According to PBE0-D3(BJ)/SMD//B3LYP-D4, Si–N bond cleavage in the silicon oxynitride cluster model Si(NHSiH<sub>3</sub>)(OSiH<sub>3</sub>)(OH)-NHSiH<sub>3</sub> by H<sub>3</sub>PO<sub>4</sub> in aqueous solution (microsolvated by 3 extra waters, 1 mol/L etchant, associative route, not the most favorable path found) (remark: this method missed its lab check; ωB97M-V's Si-N barriers are far below those from measured etch rates) has an activation free energy at 25 °C (largest rise from the reactants or any earlier minimum) of 47.7 kJ mol⁻¹.

According to ωB97M-V/C-PCM//B3LYP-D4, the reaction of H<sub>3</sub>PO<sub>4</sub>(aq) with the silicon nitride model cage Si<sub>4</sub>(NH)<sub>6</sub> that breaks the Si–N bond of Si(NH<sub>2</sub>)-NH at one corner (remaining corners terminated with H) (microsolvated by 3 extra waters, 1 mol/L etchant, associative route, not the most favorable path found) (remark: this method missed its lab check; ωB97M-V's Si-N barriers are far below those from measured etch rates) has an activation free energy at 25 °C (largest rise from the reactants or any earlier minimum) of 25.0 kJ mol⁻¹.

At the r2SCAN-D4/SMD//B3LYP-D4 level, the aqueous cleavage of the Sn-O bond of Sn(OH)3-OSn(OH)3 (a cluster model of SnO2) by HF2⁻ (no further explicit waters, etchant at 1 mol/L, a path on which the metal first binds the new group) (remark: this method missed its lab check; the metal has fewer neighbors than in many solids, so may react far more easily than its film; the metal may hold too few waters; with so few waters the separated reactants lie too high, so the etchant seems too reactive; ωB97M-V's barriers on metals are below measured ones; forms with a further bridge, which can be much lower, were left out) shows a Gibbs free energy of activation ΔG‡ at 25 °C for the greatest climb from the reactants or any previously reached minimum (whether or not on the path) of 104.7 kJ mol⁻¹ and a lg(k/s⁻¹) per bond from Eyring theory at 25 °C and c(etchant) = 1 mol/L of -5.5.

At the r2SCAN-D4/SMD//B3LYP-D4 level, the breaking of the Sn-O bond in a cluster model of SnO<sub>2</sub>, Sn(OH)<sub>3</sub>-OSn(OH)<sub>3</sub>, on reaction with OH⁻ in the aqueous phase (no further explicit waters, etchant at 1 mol/L, hydrolysis) (remark: this method missed its lab check; the metal has fewer neighbors than in many solids, so may react far more easily than its film; the metal may hold too few waters; with so few waters the separated reactants lie too high, so the etchant seems too reactive; ωB97M-V's barriers on metals are below measured ones; forms with a further bridge, which can be much lower, were left out) shows an activation free energy at 25 °C (largest rise from the reactants or any earlier minimum) of 96.1 kJ mol⁻¹ and a lg(k/s⁻¹) per bond from Eyring theory at 25 °C and c(etchant) = 1 mol/L of -4.0.

At the DLPNO-CCSD(T)/CBS//B3LYP-D4 plus ωB97M-V/SMD solvation level, the aqueous cleavage of the Si-Si bond of SiH3-SiH3 (a cluster model of silicon) by F⁻ with NH4⁺ (explicit solvation by 3 extra waters, 1 molar etchant in preassociated form, associative channel, distinct from the lowest channel identified) (remark: this method missed its lab check; rough, as a constrained structure stands in for a saddle) shows an activation free energy at 25 °C (largest rise from the reactants or any earlier minimum) of 110.9 kJ mol⁻¹.

According to LC-ωPBE-D3(BJ)/SMD//B3LYP-D4, Ge–H bond cleavage in the germanium cluster model GeH(GeH<sub>3</sub>)<sub>2</sub>-H by OH⁻ in aqueous solution (explicit solvation by 3 further H2O, 1 mol dm⁻³ etchant, direct mechanism involving no adduct, as an alternative to the lowest route found) (remark: this method missed its lab check; ωB97M-V's barriers for Ge and SiGe are far above those from measured etch rates) has an activation free energy at 25 °C (largest rise from the reactants or any earlier minimum) of 139.4 kJ mol⁻¹.

At the ωB97M-V/SMD//B3LYP-D4 level, acid hydrolysis of the Si–O bond in the SiO<sub>2</sub> cluster model Si(OSiH<sub>3</sub>)(OH)<sub>2</sub>-OSiH<sub>3</sub> by aqueous H<sub>3</sub>O⁺ (3 additional explicit water molecules, 1 M etchant, associative mechanism, second alternative to the lowest pathway found) (remark: this method missed its lab check; probably too high, as the hydronium must stay beside the bond) shows an activation free energy at 25 °C (largest rise from the reactants or any earlier minimum) of 96.3 kJ mol⁻¹.

According to ωB97M-V/SMD//B3LYP-D4, the aqueous cleavage of the Si-O bond of Si(OH)2F-OSi(OH)3 (a cluster model of SiO2) by water (helped by H2PO4⁻) (3 further explicit waters, etchant at 1 mol/L, an alternative to the lowest path found, associative path) (remark: this method missed its lab check) has an activation free energy at 25 °C (largest rise from the reactants or any earlier minimum) of 62.4 kJ mol⁻¹.

At the ωB97M-V/SMD//B3LYP-D4 level, the aqueous cleavage of the Ge-Ge bond of GeH2(GeH3)-GeH3 (a cluster model of germanium) by HF2⁻ with NH4⁺ (3 further explicit waters, etchant at 1 mol/L, its parts already together, an alternative to the lowest path found, direct path with no adduct) (remark: this method missed its lab check; rough, as a constrained structure stands in for a saddle; ωB97M-V's barriers for Ge and SiGe are far above those from measured etch rates) shows an activation free energy at 25 °C (largest rise from the reactants or any earlier minimum) of 160.7 kJ mol⁻¹.

According to ωB97M-V/C-PCM//B3LYP-D4, the aqueous cleavage of the Al-O bond of Al(OH)2(H2O)-OSi(OH)3 (a cluster model of a silicate of Al) by NH2OH (by its O) (with 3 extra explicit water molecules and 1 M etchant, route where the new group first attaches to the metal) (remark: this method missed its lab check; the metal has fewer neighbors than in many solids, so may react far more easily than its film; the metal may hold too few waters; ωB97M-V's barriers on metals are below measured ones; forms with a further bridge, which can be much lower, were left out) has an activation free energy at 25 °C (largest rise from the reactants or any earlier minimum) of 61.4 kJ mol⁻¹ and a lg(k/s⁻¹) per bond from Eyring theory at 25 °C and c(etchant) = 1 mol/L of 2.0.

According to ωB97M-V/SMD//B3LYP-D4, NH<sub>3</sub>-promoted Si–O hydrolysis in water of Si(OSiH<sub>3</sub>)<sub>2</sub>(CH<sub>3</sub>)-OSiH<sub>3</sub> (a cluster model of low-k organosilicate glass) (1 M etchant, 3 more waters treated explicitly, associative channel) (remark: this method missed its lab check) has an activation free energy at 25 °C (largest rise from the reactants or any earlier minimum) of 75.0 kJ mol⁻¹, a lg(k/s⁻¹) per bond from Eyring theory at 25 °C and c(etchant) = 1 mol/L of -0.3 and a log_10 of the per-bond second-order Eyring rate constant (M⁻¹ s⁻¹) at 25 °C in the dilute limit of -0.3.

At the ωB97M-V/C-PCM//B3LYP-D4 level, aqueous Si-O scission with HF as the etching species (Si(OSiH<sub>3</sub>)(OH)<sub>2</sub>-OSiH<sub>3</sub> cluster for SiO<sub>2</sub>) (no further explicit waters, etchant at 1 mol/L, associative path) (remark: this method missed its lab check) shows an activation free energy at 25 °C (largest rise from the reactants or any earlier minimum) of 104.7 kJ mol⁻¹ and a lg(k/s⁻¹) per bond from Eyring theory at 25 °C and c(etchant) = 1 mol/L of -5.5.

At the r2SCAN-D4/SMD//B3LYP-D4 level, the aqueous oxidation of the Si-P bond of SiH2(OH)-PH2 (a cluster model of phosphorus-doped silicon) by peracetic acid (3 further explicit waters, etchant at 1 mol/L, multistep oxidation) (remark: this method missed its lab check; B3LYP-D4 and ωB97M-V disagree, so the saddle may be misplaced) shows an activation free energy at 25 °C (largest rise from the reactants or any earlier minimum) of 46.6 kJ mol⁻¹ and a lg(k/s⁻¹) per bond from Eyring theory at 25 °C and c(etchant) = 1 mol/L of 4.6.

According to PBE0-D3(BJ)/SMD//B3LYP-D4, the Si-N bond-breaking reaction in wet etching of silicon nitride by aqueous HF plus H<sub>3</sub>O⁺ (cluster model Si(OH)<sub>3</sub>-NHSiF<sub>3</sub>) (explicit solvation by 3 extra waters, 1 molar etchant in preassociated form, associative channel) (remark: this method missed its lab check; ωB97M-V's Si-N barriers are far below those from measured etch rates) has an activation free energy at 25 °C (largest rise from the reactants or any earlier minimum) of 56.5 kJ mol⁻¹ and a common logarithm of the transition-state theory (TST) rate per bond per second with 1 molar pre-associated etchant at 25 °C of 2.9.

According to ωB97M-V/C-PCM//B3LYP-D4, the aqueous cleavage of the Sn-O bond of Sn(OH)3-OSn(OH)3 (a cluster model of SnO2) by HF (2 further explicit waters, etchant at 1 mol/L, an alternative to the lowest path found, a path on which the metal first binds the new group) (remark: this method missed its lab check; the metal has fewer neighbors than in many solids, so may react far more easily than its film; the metal may hold too few waters; ωB97M-V's barriers on metals are below measured ones; forms with a further bridge, which can be much lower, were left out) has an activation free energy at 25 °C (largest rise from the reactants or any earlier minimum) of 56.1 kJ mol⁻¹.

According to ωB97M-V/C-PCM//B3LYP-D4, the aqueous cleavage of the Si-O bond of Si(OH)2-O in the ring Si(OH)2O(SiH2O)4 (a cluster model of SiO2) by HF (3 further explicit waters, etchant at 1 mol/L, an alternative to the lowest path found, associative path) (remark: this method missed its lab check) has an activation free energy at 25 °C (largest rise from the reactants or any earlier minimum) of 55.4 kJ mol⁻¹.

According to ωB97M-V/SMD//B3LYP-D4, the aqueous oxidation of the Si-H bond of Si(NH2)3-H (a cluster model of hydrogen-rich nitride or polysilazane) by HO2⁻ (3 extra explicit H2O, [etchant] = 1 M, multistep oxidation pathway) (remark: this method missed its lab check; probably too high, as this functional overestimates saddles with a long O-O bond) has an activation free energy at 25 °C (largest rise from the reactants or any earlier minimum) of 69.2 kJ mol⁻¹, a lg(k/s⁻¹) per bond from Eyring theory at 25 °C and c(etchant) = 1 mol/L of 0.7 and a log_10 of the per-bond second-order Eyring rate constant (M⁻¹ s⁻¹) at 25 °C in the dilute limit of 0.7.

According to ωB97M-V/SMD//B3LYP-D4, the aqueous cleavage of the Ge-Ge bond of Ge(GeH3)F2-GeH3 (a cluster model of germanium) by F⁻ (3 further explicit waters, etchant at 1 mol/L, associative path) (remark: this method missed its lab check; B3LYP-D4 and ωB97M-V disagree, so the saddle may be misplaced; ωB97M-V's barriers for Ge and SiGe are far above those from measured etch rates) has an activation free energy at 25 °C (largest rise from the reactants or any earlier minimum) of 124.6 kJ mol⁻¹, a lg(k/s⁻¹) per bond from Eyring theory at 25 °C and c(etchant) = 1 mol/L of -9.0 and a log_10 of the per-bond second-order Eyring rate constant (M⁻¹ s⁻¹) at 25 °C in the dilute limit of -9.0.

According to ωB97M-V/C-PCM//B3LYP-D4, the aqueous oxidation of the Ga-As bond of Ga(OH)2(H2O)-AsH2 (a cluster model of GaAs) by H2O2 with H3O⁺ (3 further explicit waters, etchant at 1 mol/L, its parts already together, multistep oxidation) (remark: this method missed its lab check; B3LYP-D4 and ωB97M-V disagree, so the saddle may be misplaced; probably too high, as this functional overestimates saddles with a long O-O bond; the metal has fewer neighbors than in many solids, so may react far more easily than its film; the metal may hold too few waters; ωB97M-V's barriers on metals are below measured ones) has an activation free energy at 25 °C (largest rise from the reactants or any earlier minimum) of 134.9 kJ mol⁻¹ and a common logarithm of the transition-state theory (TST) rate per bond per second with 1 molar pre-associated etchant at 25 °C of -10.8.

According to PBE0-D3(BJ)/SMD//B3LYP-D4, breaking of the Si–O bond in the SiO<sub>2</sub> model compound Si(OSiH<sub>3</sub>)<sub>2</sub>(OH)-OSiH<sub>3</sub> by ethanoic acid under aqueous conditions (1 M etchant, 3 more waters treated explicitly, associative channel) (remark: this method missed its lab check) has an activation free energy at 25 °C (largest rise from the reactants or any earlier minimum) of 81.4 kJ mol⁻¹ and a lg(k/s⁻¹) per bond from Eyring theory at 25 °C and c(etchant) = 1 mol/L of -1.5.

According to PBE0-D3(BJ)/SMD//B3LYP-D4, Si-Ge bond oxidation in an aqueous medium with HO<sub>2</sub>⁻ as the oxidant (SiGe represented by a SiH(OH)<sub>2</sub>-GeH<sub>3</sub> cluster) (microsolvated by 3 additional H2O, etchant at 1 M, multistep oxidative route, not the lowest identified) (remark: this method missed its lab check; ωB97M-V's barriers for Ge and SiGe are far above those from measured etch rates) has an activation free energy at 25 °C (largest rise from the reactants or any earlier minimum) of 47.1 kJ mol⁻¹.

At the ωB97M-V/SMD//B3LYP-D4 level, Ge–H bond cleavage in the germanium cluster model GeH(GeH<sub>3</sub>)(OH)-H by OH⁻ in aqueous solution (1 M etchant, 3 more waters treated explicitly, associative channel) (remark: this method missed its lab check; ωB97M-V's barriers for Ge and SiGe are far above those from measured etch rates) shows an activation free energy at 25 °C (largest rise from the reactants or any earlier minimum) of 105.7 kJ mol⁻¹, a lg(k/s⁻¹) per bond from Eyring theory at 25 °C and c(etchant) = 1 mol/L of -5.7 and a log_10 of the per-bond second-order Eyring rate constant (M⁻¹ s⁻¹) at 25 °C in the dilute limit of -5.7.

According to PBE0-D3(BJ)/SMD//B3LYP-D4, the Si-Si bond-breaking attack of H<sub>2</sub>F<sub>3</sub>⁻(aq) on the Si(SiH<sub>3</sub>)<sub>2</sub>(OH)-SiH<sub>3</sub> cluster model of silicon (1 M etchant, 3 more waters treated explicitly, associative channel) (remark: this method missed its lab check) has an activation free energy at 25 °C (largest rise from the reactants or any earlier minimum) of 83.3 kJ mol⁻¹ and a lg(k/s⁻¹) per bond from Eyring theory at 25 °C and c(etchant) = 1 mol/L of -1.8.

At the ωB97M-V/C-PCM//B3LYP-D4 level, the aqueous cleavage of the Al-O bond of Al(OH)2(H2O)-OAl(OH)2(H2O) (a cluster model of Al2O3) by HBr (3 further explicit waters, etchant at 1 mol/L, its parts already together, direct path with no adduct) (remark: this method missed its lab check; the metal has fewer neighbors than in many solids, so may react far more easily than its film; the metal may hold too few waters; ωB97M-V's barriers on metals are below measured ones; forms with a further bridge, which can be much lower, were left out) shows an activation free energy at 25 °C (largest rise from the reactants or any earlier minimum) of 51.2 kJ mol⁻¹ and a common logarithm of the transition-state theory (TST) rate per bond per second with 1 molar pre-associated etchant at 25 °C of 3.8.

At the ωB97M-V/SMD//B3LYP-D4 level, the aqueous cleavage of the Hf-O bond of Hf(OH)3-OY(OH)2(H2O) (a cluster model of doped or mixed HfO2) by acid hydrolysis with H3O⁺ (hydrolytic pathway, 1 M etchant, 3 added explicit waters) (remark: this method missed its lab check; the metal has fewer neighbors than in many solids, so may react far more easily than its film; the metal may hold too few waters; ωB97M-V's barriers on metals are below measured ones; forms with a further bridge, which can be much lower, were left out) shows an activation free energy at 25 °C (largest rise from the reactants or any earlier minimum) of 39.5 kJ mol⁻¹ and a lg(k/s⁻¹) per bond from Eyring theory at 25 °C and c(etchant) = 1 mol/L of 5.9.

At the LC-ωPBE-D3(BJ)/SMD//B3LYP-D4 level, the cleavage of the Si–O bond in the borosilicate glass model cluster SiF<sub>3</sub>–OB(OH)<sub>2</sub> by aqueous F⁻ (1 M etchant, 3 more waters treated explicitly, associative channel) (remark: this method missed its lab check) shows an activation free energy at 25 °C (largest rise from the reactants or any earlier minimum) of 31.3 kJ mol⁻¹ and a lg(k/s⁻¹) per bond from Eyring theory at 25 °C and c(etchant) = 1 mol/L of 7.3.

According to PBE0-D3(BJ)/SMD//B3LYP-D4, the aqueous cleavage of the Si-O bond of SiF3-OGe(OH)3 (a cluster model of SiGe's oxide) by acid hydrolysis with H3O⁺ (3 further explicit waters, etchant at 1 mol/L, associative path) (remark: this method missed its lab check; probably too high, as the hydronium must stay beside the bond) has an activation free energy at 25 °C (largest rise from the reactants or any earlier minimum) of 60.6 kJ mol⁻¹ and a lg(k/s⁻¹) per bond from Eyring theory at 25 °C and c(etchant) = 1 mol/L of 2.2.

At the DLPNO-CCSD(T)/CBS//B3LYP-D4 plus ωB97M-V/SMD solvation level, NH<sub>4</sub>⁺-assisted cleavage by F⁻ of the Si–O bond in a SiF<sub>3</sub>-OSiH<sub>3</sub> cluster representing SiO<sub>2</sub> in water (explicit solvation by 3 extra waters, 1 molar etchant in preassociated form, associative channel) (remark: this method missed its lab check) shows an activation free energy at 25 °C (largest rise from the reactants or any earlier minimum) of 49.6 kJ mol⁻¹ and a common logarithm of the transition-state theory (TST) rate per bond per second with 1 molar pre-associated etchant at 25 °C of 4.1.

At the PBE0-D3(BJ)/SMD//B3LYP-D4 level, the Si-N bond-breaking reaction in wet etching of silicon nitride by aqueous H<sub>3</sub>PO<sub>4</sub> plus H<sub>3</sub>O⁺ (cluster model SiF<sub>3</sub>-N(SiH<sub>3</sub>)<sub>2</sub>) (explicit solvation by 3 extra waters, 1 molar etchant in preassociated form, associative channel) (remark: this method missed its lab check; ωB97M-V's Si-N barriers are far below those from measured etch rates) shows an activation free energy at 25 °C (largest rise from the reactants or any earlier minimum) of 36.4 kJ mol⁻¹ and a common logarithm of the transition-state theory (TST) rate per bond per second with 1 molar pre-associated etchant at 25 °C of 6.4.

At the r2SCAN-D4/SMD//B3LYP-D4 level, the aqueous-phase oxidation of the germanium–silicon bond in Ge(SiH<sub>3</sub>)(OH)<sub>2</sub>-SiH<sub>3</sub> (a model cluster for SiGe) using H<sub>2</sub>O<sub>2</sub> as the oxidant along with NH<sub>3</sub> (stepwise oxidation mechanism, with 3 additional explicit waters, etchant as a preformed complex at 1 M) (remark: this method missed its lab check; ωB97M-V's barriers for Ge and SiGe are far above those from measured etch rates) shows an activation free energy at 25 °C (largest rise from the reactants or any earlier minimum) of 38.7 kJ mol⁻¹ and a common logarithm of the transition-state theory (TST) rate per bond per second with 1 molar pre-associated etchant at 25 °C of 6.0.

At the LC-ωPBE-D3(BJ)/SMD//B3LYP-D4 level, the etch reaction of Ge(GeH<sub>3</sub>)(OH)<sub>2</sub>-GeH<sub>3</sub> with N(CH<sub>3</sub>)<sub>4</sub>⁺/OH⁻ (germanium cluster model, Ge-Ge bond breaking, aqueous) (explicit solvation by 3 extra waters, 1 molar etchant in preassociated form, associative channel) (remark: this method missed its lab check; ωB97M-V's barriers for Ge and SiGe are far above those from measured etch rates) shows an activation free energy at 25 °C (largest rise from the reactants or any earlier minimum) of 71.6 kJ mol⁻¹ and a common logarithm of the transition-state theory (TST) rate per bond per second with 1 molar pre-associated etchant at 25 °C of 0.3.

At the LC-ωPBE-D3(BJ)/SMD//B3LYP-D4 level, acid hydrolysis of the In–P bond in the InP cluster model InCl<sub>2</sub>(H<sub>2</sub>O)-PH<sub>2</sub> by aqueous H<sub>3</sub>O⁺ (hydrolytic pathway, 1 M etchant, 3 added explicit waters) (remark: this method missed its lab check; the metal has fewer neighbors than in many solids, so may react far more easily than its film; the metal may hold too few waters; ωB97M-V's barriers on metals are below measured ones) shows an activation free energy at 25 °C (largest rise from the reactants or any earlier minimum) of 62.6 kJ mol⁻¹ and a lg(k/s⁻¹) per bond from Eyring theory at 25 °C and c(etchant) = 1 mol/L of 1.8.